When LiLaSb (P6<sub>3</sub>/mmc, No. 194) is calculated with r2SCAN+rVV10, the mass density is 5.73 g cm⁻³, the energy relative to the most stable decomposition products is 6 meV atom⁻¹, the cohesive energy per atom is 3.95 eV/atom and the density of states at the Fermi energy is 0.46 per eV per atom.
We ran DFT (r2SCAN) on AgZnGaSe<sub>3</sub> (Cc, No. 9) and found that its mass density is 5.50 g cm⁻³, its energy relative to the most stable decomposition products is 19 meV atom⁻¹ and its cohesive energy per atom is 3.08 eV/atom.
We ran DFT (r2SCAN) on Ba3TeO6 (R-3) and found that its mass density is 6.18 g cm⁻³, its energy relative to the most stable decomposition products is 17 meV atom⁻¹ and its cohesive energy per atom is 5.02 eV/atom.
When cubic CaSiO<sub>3</sub> perovskite (Pm-3m, No. 221) is calculated with DFT (r2SCAN), the mass density is 4.24 g cm⁻³, the energy relative to the most stable decomposition products is 195 meV atom⁻¹ and the cohesive energy per atom is 6.14 eV/atom. As measured, CaSiO3 (Pm-3m) has a density of 4.25 g/cm³ (perovskite).
When Y4SbTe3 (Cmmm) is calculated with DFT (r2SCAN), the mass density is 6.05 g cm⁻³, the energy relative to the most stable decomposition products is 10 meV atom⁻¹, the cohesive energy per atom is 4.75 eV/atom and the density of states at the Fermi energy is 0.51 per eV per atom.
We ran DFT (r2SCAN) on Sc<sub>3</sub>Mn<sub>2</sub>Ga<sub>6</sub> (Pnma, No. 62) and found that its mass density is 5.96 g cm⁻³, its energy relative to the most stable decomposition products is 4 meV atom⁻¹, its cohesive energy per atom is 3.76 eV/atom and its density of states at the Fermi energy is 0.44 per eV per atom.
We ran r2SCAN+rVV10 on Li<sub>2</sub>CdSiSe<sub>4</sub> (I-4, No. 82) and found that its mass density is 4.09 g cm⁻³, its energy relative to the most stable decomposition products is 7 meV atom⁻¹ and its cohesive energy per atom is 3.47 eV/atom.
We ran DFT (r2SCAN) on PbCuAsO<sub>4</sub> (P-1, No. 2) and found that its mass density is 6.34 g cm⁻³, its energy relative to the most stable decomposition products is 5 meV atom⁻¹ and its cohesive energy per atom is 4.22 eV/atom.
When Mn3FeSi4 (R3) is calculated with DFT (r2SCAN), the mass density is 5.96 g cm⁻³, the energy relative to the most stable decomposition products is 21 meV atom⁻¹, the cohesive energy per atom is 4.44 eV/atom and the density of states at the Fermi energy is 0.29 per eV per atom.
We ran DFT (r2SCAN) on Co7Al3 (C2/m) and found that its mass density is 7.17 g cm⁻³, its energy relative to the most stable decomposition products is 34 meV atom⁻¹, its cohesive energy per atom is 4.67 eV/atom and its density of states at the Fermi energy is 0.51 per eV per atom.
We ran r2SCAN+rVV10 on Lu<sub>2</sub>Be<sub>2</sub>SiO<sub>7</sub> (P-42<sub>1</sub>m, No. 113) and found that its mass density is 6.97 g cm⁻³, its energy relative to the most stable decomposition products is -9 meV atom⁻¹ and its cohesive energy per atom is 6.94 eV/atom.
When weberite-type Ca<sub>2</sub>Sb<sub>2</sub>O<sub>7</sub> is calculated with DFT (r2SCAN), the mass density is 5.16 g cm⁻³, the energy relative to the most stable decomposition products is -79 meV atom⁻¹ and the cohesive energy per atom is 4.98 eV/atom.